Calculated properties

| compound | space group | case | method | remark | result |
|---|---|---|---|---|---|
| zirconium carbide (ZrC) | - | thin film exposing the (001) face, ca. 12 Å thick, outermost zirconium exchanged for tantalum | DFT-PBE | - | workfunction 3.81 eV |
| trigonal Ga3SbAs2 | No. 156 | neutral Ga self-interstitial (Ga_i), 24-atom host supercell, chemical potentials taken from the elemental phases | DFT-PBE | doubtful | E_form 1.69 eV |
| hexagonal tantalum molybdenum carbide (TaMoC2) | No. 187 | - | DFT-PBEsol | - | electronic density of states near the Fermi level (within about 0.4 eV) 0.506 states/eV per atom |
| monoclinic SbVSe4 | No. 10 | ultrathin sheet, 2-layer | PBE+D3(BJ) | - | workfunction 5.29 eV |